When a (100) slab of orthorhombic Hf₂PbSi (space group Pmn2₁) (5.9 Å thin film) is calculated with HSE06, the work function is 4.13 eV.
We ran LDA on Cd substituting for Ag in hexagonal Ag2O (space group P-3m1) (1 in 18) (remark: doubtful: it includes the strain energy of another functional's geometry) and found that its substitution energy is -1.48 eV.
We ran PBEsol on a (110) slab of orthorhombic Ni₂GeSi (space group Pmm2) (4.5 Å thin film) and found that its mean distance to the nearest neighbour is 2.325 Å, its distance between the film's outermost nuclei is 2.643 Å and its shortest distance between two atoms is 2.297 Å.
We ran HSE03 on orthorhombic TiHf₂O₆ (space group C222) and found that its computed widest gap near the Fermi level is 5.782 eV and its computed gap between filled and empty levels is 5.782 eV.